First-principles data

With DFT (LDA), we obtain for NiPO4 (I41md) a largest spin moment on one atom of 0.804 μB.
With N12, we obtain for $\mathrm{Bi_{Sn}}$ (6-fold site) in Sn$_{2}$SrTe$_{3}$ (Pmc2$_{1}$) (sublattice concentration 1/8) (remark: doubtful: the moment doesn't fit the electron count, so bands are partly filled on this k-mesh) a net spin moment of the cell of 0.666 μB and a largest spin moment on one atom of 0.105 μB.
Calculations on Pt$_{4}$PdMn (C2/m) with hybrid DFT (HSE06) (remark: not the ground state; doubtful) yield a volume of 15 Å³ per atom.
With DFT (r2SCAN), we obtain for the (10$\bar{1}$0) IrRu surface (P$\bar{3}$m1) (4.7 Å thin film) a density of states within about 0.2 eV of the Fermi level of 1.019 states/eV per atom.